Calculated properties

A Sb-for-Zn substitution (Sb_Zn) in wurtzite ZnO (charge +2, spin 1/2, about C3v symmetry, nucleus: Zn with 4 O at 1.93 to 2.09 Å, 3.35 Å from the atom with the most spin, mean of 3 alike) was studied in DFT-HSE06 (remark: this charge is never the stable one), where its CQ(⁶⁷Zn) equals 23.0 MHz, its quadrupole asymmetry parameter equals 0.07, its integrated spin magnetization in the atom's Voronoi volume equals 0.003 electrons and its p-projected spin magnetization within the atom's PAW sphere equals 0.001 electrons.